Task: estimate the DFT-PBEsol result for Au substituting for Cu (next to 4 Cr and 8 Pt) in CrPt4Cu3 (C2/m) (1 in 12).
Answer: substitution energy 0.68 eV

Task: estimate the r2SCAN+rVV10 result for Fe at the W position (next to 3 Se and 3 Te) in TaW3Se6Te2 (P-6m2) (substituted fraction x = 1/9).
Answer: largest spin moment on one atom 2.814 μB

Q: What does DFT-PBEsol give for Bi substituting for Cd in BeCdGe2As4 (I-4) (1 in 5)?
A: The substitution energy is 1.88 eV.

Q: What does DFT-r2SCAN give for Ta2TiMo5 (Fmmm)?
A: The volume is 16.1 Å³/atom.

Q: What does SevenNet-0 (machine-learned potential) give for strontium monofluorophosphate (P2_1/c)?
A: The bulk modulus is 48 GPa.

Task: estimate the PET-OMAD-S (machine-learned potential) result for a (110)-oriented surface of TiPdSi (Pnma) (film thickness 4.8 Å).
Answer: surface energy 2.16 J/m2

Q: What does DFT-r2SCAN give for GaAl3B4CN7 (P1) (close pair)?
A: The lattice constant a is 6.059 Å, the lattice constant b is 6.028 Å, the lattice constant c is 9.591 Å and the shortest distance between the two C atoms is 1.805 Å.

Task: estimate the HISS result for the (110) surface of MgZr2Ti (P4/mmm) (4.3 Å film) (remark: doubtful).
Answer: density of states within about 0.2 eV of the Fermi level 0.811 states/eV per atom

Task: estimate the DFT (LDA) result for P at the N position in La4NS3Cl3 (P6_3mc) (substituted fraction x = 1/4).
Answer: computed widest gap near the Fermi level 2.263 eV and computed gap between filled and empty levels 2.263 eV

Task: estimate the HISS result for BaLa2Co (P-3m1).
Answer: density of states within about 0.4 eV of the Fermi level 0.861 states/eV per atom

Q: What does DFT-PBEsol give for Sc6Si2C (Fm-3m)?
A: The density of states within about 0.2 eV of the Fermi level is 0.940 states/eV per atom, the shear modulus (Hill average) is 55.90 GPa, the Young's modulus (Hill average) is 138.8 GPa, the elastic constant C11 is 149.1 GPa, the elastic constant C12 is 59.91 GPa and the elastic constant C44 is 65.00 GPa.

Q: What does DFT-PBEsol give for the (010) surface of Ga3Al3Sb2PAs3 (Cm) (12.3 Å film)?
A: The electron affinity is 4.23 eV.

Q: What does DFT-r2SCAN give for Pb at the Na position (4-fold site) in Na2Ga2O2SSe (Pm) (substituted fraction x = 1/8)?
A: The lattice constant a is 5.688 Å, the lattice constant b is 3.725 Å, the lattice constant c is 7.456 Å, the mean distance from the doped site to its 2 nearest neighbours is 2.865 Å and the change in volume per atom is 3.293 %.

Task: estimate the r2SCAN+rVV10 result for Ta2SnO6 (C2/m).
Answer: formation energy -2.67 eV/atom

Q: What does PET-OMAD-S (machine-learned potential) give for TaAlSi (P3_212)?
A: The formation energy is -0.41 eV/atom.

Task: estimate the DFT-r2SCAN result for Sb at the Ge position (9-fold site) in Sr5Ge3 (I4/mcm) (substituted fraction x = 1/12).
Answer: lattice constant a 8.183 Å, lattice constant c 15.86 Å, mean distance from the doped site to its nearest neighbour 2.723 Å and change in volume per atom 1.023 %

Q: What does r2SCAN+rVV10+SOC give for Ba6IrPtAu2 (R3)?
A: The density of states within about 0.4 eV of the Fermi level is 0.626 states/eV per atom.

Task: estimate the DFT-r2SCAN result for the (10-10) surface of Hf6CuTe2 (P-62m) (13.0 Å film).
Answer: density of states within about 0.2 eV of the Fermi level 0.951 states/eV per atom

Task: estimate the DFT-r2SCAN result for the (100) surface of ZrTa2C (Cmmm) (7.2 Å film).
Answer: work function 4.42 eV

Task: estimate the DFT-PBEsol result for Zr3In2Al (P4/mmm).
Answer: density of states within about 0.4 eV of the Fermi level 0.698 states/eV per atom

Q: What does DFT-r2SCAN give for a (100)-oriented surface of BeCdSe2 (Pna2_1) (film thickness 13.5 Å)?
A: The ionization potential is 6.12 eV.

Task: estimate the DFT-r2SCAN result for Al at the B position in RaB2PbO6 (R-3) (substituted fraction x = 1/8).
Answer: lattice constant a 5.137 Å, lattice constant c 18.80 Å, mean distance from the doped site to its 3 nearest neighbours 1.782 Å and change in volume per atom 0.516 %

Task: estimate the DFT (LDA) result for a (101)-oriented surface of Y5Sn3 (I4/mcm) (film thickness 10.8 Å) (remark: doubtful: it includes the strain energy of another functional's geometry).
Answer: surface energy 1.13 J/m2

Task: estimate the PET-OMAD-S (machine-learned potential) result for a (11-20)-oriented surface of RbSnInCl6 (P312) (film thickness 10.6 Å).
Answer: surface energy 0.10 J/m2

Task: estimate the DFT-HSE06 result for a (11-20)-oriented surface of HgBiAs (P3m1) (film thickness 4.1 Å) (remark: doubtful: this k-mesh is coarse for a metal).
Answer: ionization potential 4.64 eV

Q: What does DFT-HSE06 give for PtCu5Ni (P1)?
A: The density of states within about 0.4 eV of the Fermi level is 0.284 states/eV per atom.

Task: estimate the BEEF-vdW result for a neutral Cu vacancy in ordered Mg0.25Zn0.75Cu (P4/mmm) (supercell of 32 atoms).
Answer: density of states within about 0.4 eV of the Fermi level 0.260 states/eV per atom

Q: What does MACE-MPA-0 (machine-learned potential) give for Ga at the Co position in CaF2-type cobalt disilicide (substituted fraction x = 1/8)?
A: The substitution energy is 3.12 eV.

Task: estimate the SCAN+rVV10 result for Sc at the Y position (16-fold site) in Y3Ru3Ga8 (C2/m) (substituted fraction x = 1/6).
Answer: density of states within about 0.4 eV of the Fermi level 0.492 states/eV per atom

Task: estimate the DFT-PBEsol result for Ir8ZnSn15 (F-43m).
Answer: density of states within about 0.4 eV of the Fermi level 0.462 states/eV per atom

Task: estimate the DFT (LDA) result for a neutral P interstitial in Al7P4As3 (P1) (28-atom cell) (remark: doubtful).
Answer: net spin moment of the cell 0.267 μB and largest spin moment on one atom 0.030 μB

Task: estimate the DFT-PBEsol result for a (110)-oriented surface of VMnRuZn (F-43m) (film thickness 8.3 Å) (remark: doubtful).
Answer: magnetic moment 0.50 μB/atom